Calculated properties

We ran PET-OMAD-S (machine-learned potential) on hexagonal MgZr3 in P63/mmc, no. 194 and found that its volume is 22 Å³/atom.
We ran PBEsol on rhombohedral Mg3Zn2O5 in R-3m, no. 166 and found that its static dielectric constant is 15.
When trigonal BaSi2 in P-3m1 is calculated with vdW-DF-C09, the density of states within about 0.4 eV of the Fermi level is 0.325 states/eV per atom.
We ran r2SCAN on orthorhombic Ga3NAs2 in Pmm2, no. 25 (remark: without LO-TO splitting) and found that its highest zone-center phonon frequency is 582 cm-1.